Simulation summary

At the HSE06 on r2SCAN geometries level, an O atom (bonded to 2 In and 2 Zn at 1.94 to 2.17 Å) in amorphous-phase InGaZnO4 (sample 1, generated by quenching, no defect introduced) (remark: such values missed their lab check; a learned potential made the glass) shows a ¹⁷O quadrupolar coupling constant C_Q of 1.92 MHz.
At the LAK on r2SCAN geometries level, an O atom (bonded to 2 In, 1 Ga and 1 Zn; 3.98 Å from the defect) at interstitial H (charge -1; as a hydroxyl; nearest metals In at 2.5 Å, Zn at 2.6 Å, Ga at 2.6 Å, In at 2.6 Å and In at 3.0 Å) in a-In–Ga–Zn–O with cation ratio In:Ga:Zn = 2:1:1 (remark: such values missed their lab check; a learned potential made the glass; it may ionize in a larger cell; metals trap two of the electrons, and in HSE06 such forms are almost never as stable as charge +1; includes a lasting rearrangement of the glass; the sign means little, as η is near 1) shows a ¹⁷O quadrupolar coupling constant C_Q of -1.66 MHz.
According to HSE06 on r2SCAN geometries, an O atom (bonded to 1 In, 1 Ga and 2 Zn; to 1 Ga and 2 Zn without the defect; 3.37 Å from the defect) at interstitial H (charge -1; as a hydroxyl; nearest metals Zn at 2.3 Å, Ga at 2.4 Å, Ga at 2.4 Å, In at 2.8 Å and In at 2.9 Å) in a-In–Ga–Zn–O with cation ratio In:Ga:Zn = 2:2:1 (remark: such values missed their lab check; a learned potential made the glass; it may ionize in a larger cell; metals trap two of the electrons, and in HSE06 such forms are almost never as stable as charge +1) has a ¹⁷O quadrupolar coupling constant C_Q of 2.82 MHz.
According to r²SCAN, an O atom (bonded to 2 Ga and 1 Zn; to 3 Ga without the defect; 2.83 Å from the defect) at an O vacancy holding one H (charge +1; as H on metal; the missing O was bonded to 2 Ga and 2 Zn; nearest metals Ga at 1.7 Å, Zn at 2.5 Å, Zn at 2.7 Å, Zn at 3.4 Å and Ga at 3.6 Å) in amorphous oxide of Ga and Zn in the atomic ratio 1:2 (remark: such values missed their lab check; a learned potential made the glass; includes a lasting rearrangement of the glass) has a ¹⁷O quadrupolar coupling constant C_Q of 5.11 MHz and a quadrupolar asymmetry of 0.68.
At the HSE06 on r2SCAN geometries level, an O atom (bonded to 2 In and 2 Zn; 3.40 Å from the defect) at an O vacancy (charge 0; the missing O was bonded to 3 In and 1 Zn; nearest metals In at 1.7 Å, In at 1.8 Å, In at 2.7 Å, Zn at 2.7 Å and In at 3.6 Å) in a-In–Ga–Zn–O with cation ratio In:Ga:Zn = 5:1:3 (remark: such values missed their lab check; a learned potential made the glass) shows a ¹⁷O quadrupolar coupling constant C_Q of -2.04 MHz.
According to HSE06 on r2SCAN geometries, an O atom (bonded to 2 In and 2 Zn; 3.11 Å from the defect) at an O vacancy (charge 0; the missing O was bonded to 2 In and 2 Zn; nearest metals Zn at 1.8 Å, In at 1.9 Å, Zn at 2.2 Å, In at 2.5 Å and In at 2.9 Å) in amorphous In-Ga-Zn oxide (In:Ga:Zn = 2:1:2) (remark: such values missed their lab check; a learned potential made the glass; it may ionize in a larger cell) has a ¹⁷O quadrupolar coupling constant C_Q of -2.49 MHz.
According to HSE06 on r2SCAN geometries, an O atom (bonded to 2 Ga and 1 Zn; 3.84 Å from the defect) at interstitial H (charge +1; as a hydroxyl; nearest metals Ga at 2.5 Å, Zn at 2.5 Å, In at 3.0 Å, Ga at 3.4 Å and In at 3.4 Å) in a-In–Ga–Zn–O with cation ratio In:Ga:Zn = 1:4:1 (remark: such values missed their lab check; a learned potential made the glass) has a ¹⁷O quadrupolar coupling constant C_Q of 5.87 MHz.
At the r²SCAN level, an O atom (bonded to 3 Ga; to 2 Ga without the defect; 3.02 Å from the defect) at an O vacancy holding one H (charge -1; as H on metal; the missing O was bonded to 3 Ga; nearest metals Ga at 1.7 Å, Ga at 1.9 Å, Ga at 2.3 Å, Ga at 3.4 Å and Ga at 3.6 Å) in amorphous-phase Ga2O3 (remark: such values missed their lab check; a learned potential made the glass; metals trap two of the electrons, and in HSE06 such forms are almost never as stable as charge +1; the sign means little, as η is near 1) shows a ¹⁷O quadrupolar coupling constant C_Q of 5.26 MHz and a quadrupolar asymmetry of 0.98.